Computed values

According to DFT-PBEsol, TiCuAl3 intermetallic (P3m1) has a volume of 16.3 Å³ per atom.
According to DFT (LDA), a neutral missing Na atom in rocksalt FNa (32-site supercell) has a net spin moment of the cell of 0.999 μB and a largest spin moment on one atom of 0.068 μB.
According to PET-OMat-S (machine-learned potential), calcium lead telluride (CaPbTe2) (R-3m) has a lowest optical phonon at the zone centre (negative if imaginary) of 52.45 cm⁻¹.
According to DFT-PBEsol, the (110) surface of LiRuGa2 intermetallic (Fm-3m) (8.6 Å slab) has a density of states within about 0.2 eV of the Fermi level of 0.390 states/eV per atom.
According to PBE0@PBE, a t-HfO2(100) slab (3.6 Å slab) has a calculated smallest direct gap of 6.343 eV. Measurements on bulk HfO2 (phase not stated) find a smallest direct gap of 5.9 eV.
At the PBE+D3(BJ) level, a sheet of InGaSe2 (R3m) (1 layer) shows a cleavage energy of 0.31 J/m².
At the HSE06@PBE level, the (11-20) surface of Mg2SSe (R-3m) (7.5 Å film) shows an electron affinity of 3.29 eV.
At the DFT-PBE level, O-site H (next to 4 Li and 2 Ti) in lithium titanium oxide (LiTiO2) (P4/mmm) (on 1 of 16 sublattice sites) shows a substitution energy of 5.06 eV.
According to DFT-PBEsol, a sheet of Mo3S3Se5Ta has an energy of mixing from Mo4Se5S3 and Ta4Se5S3 as such sheets of 18.15 meV/atom.
At the DFT-PBEsol level, HfN4Si2 (I-42d) shows a static dielectric constant of 22.3.
According to DFT-r2SCAN, sodium tungsten oxide (Na2WO4) (Fd-3m) has a calculated band gap of 5.71 eV.
At the DFT-PBEsol level, AlAs2GaIn2P2 (Pm) shows a shear modulus (Hill average) of 34.56 GPa, a Young's modulus (Hill average) of 88.67 GPa and an energy of mixing from InGaPAs and InAlPAs in the Pmn21 structure of 0.750 meV/atom.
According to DFT-r2SCAN, the (110) surface of cobalt nickel silicide (CoNiSi2) (Pmm2) (8.6 Å slab) (remark: doubtful) has a work function of 4.95 eV.
At the PET-MAD-S 1.6+D3(BJ) (machine-learned potential) level, Cd8TeSe7 (P3m1) shows a shear modulus (Hill average) of 13.81 GPa, a Young's modulus (Hill average) of 37.82 GPa, a highest zone-centre vibration of the computed cell of 189.9 cm⁻¹, an energy of mixing from CdTe and CdSe in the P63mc structure of 6.160 meV/atom, a Poisson's ratio (Hill average) of 0.369 and a longitudinal speed of sound in a polycrystal of 3.440 km/s.
According to DFT (LDA), a Te(111) slab (Pm-3m) (10.9 Å slab) (remark: doubtful) has a density of states within about 0.2 eV of the Fermi level of 0.204 states/eV per atom.
According to DFT (LDA), a sheet of PbS has a calculated band gap of 1.96 eV.
According to DFT-PBEsol, a sheet of GeSb4SnTe8 (Cm) (number of layers: 1) (remark: doubtful) has an electron affinity of 4.26 eV.
According to SevenNet-0 (machine-learned potential), the (010) surface of gallium aluminum arsenide (Ga5AlAs6) (Cm) (12.2 Å slab) has a surface energy of 0.54 J/m².
According to SevenNet-l3i5+D3(BJ) (machine-learned potential), a sheet of rhombohedral Sb2Se3 (number of layers: 1) has a formation energy of -0.21 eV per atom.
At the DFT-HSE06 level, Zn-site Li in zinc nickel oxide (ZnNi2O4) (I41/a) (on 1 of 4 sublattice sites) shows a net spin moment of the cell of 7 μB and a largest spin moment on one atom of 0.868 μB.
According to DFT (LDA), the (010) surface of NiAsP (Pca21) (5.6 Å film) (remark: doubtful: it includes the strain energy of another functional's geometry) has a surface energy of 1.02 J/m².
According to HSE06@PBE, hafnium zirconium sulfide (HfZrS4) (P21/m) has a calculated band gap of 1.64 eV.
At the DFT-PBE level, a neutral H interstitial in YAl3O6 (R3) (40-atom cell, from the pure elements) (remark: doubtful: it includes the strain energy of another functional's geometry) shows a formation energy of 3.69 eV.
According to DFT-PBE, niobium tantalum carbide (Nb4TaC5) (Amm2) has a volume of 11.6 Å³ per atom.
According to DFT-PBEsol, In2AlGaO6 (R3) has a mean electron effective mass of 0.23 electron masses.
At the DFT-r2SCAN level, the (001) surface of Ti2Pd3 (Cmcm) (9.1 Å film) (remark: doubtful: it includes the strain energy of another functional's geometry) shows a surface energy of 1.67 J/m².
According to revPBE, the (110) surface of Ti2HgSn intermetallic (Pmmm) (9.7 Å slab) has a density of states within about 0.2 eV of the Fermi level of 1.095 states/eV per atom.
According to MACE-MPA-0+D3(BJ) (machine-learned potential), Te substituting for Se (next to 4 Hg) in HgZn2S2Se (P3m1) (1 in 6) has a substitution energy of 0.43 eV.
According to DFT-PBE, Hg (Im-3m) has a density of states within about 0.2 eV of the Fermi level of 0.195 states/eV per atom and a mean Fermi velocity of 9.726 10⁵ m/s.
At the DFT-PBE level, an ε-NTa(10-10) slab (P-62m) (15.1 Å slab) shows a mean distance to the nearest neighbour of 2.047 Å, a distance between the film's outermost nuclei of 13.56 Å and a shortest distance between two atoms of 1.925 Å.
According to DFT-r2SCAN, molybdenum tungsten oxide (Mo2WO9) (P-3m1) (remark: doubtful) has a hole mass (harmonic mean over directions) of 1.671 m_e.
According to DFT-HSE06, Se-site I (site 1 of 3) in GaIn3Se3Te (P3m1) (on 1 of 12 sublattice sites) (remark: doubtful) has a net spin moment of the cell of 0.000 μB and a largest spin moment on one atom of 0.000 μB.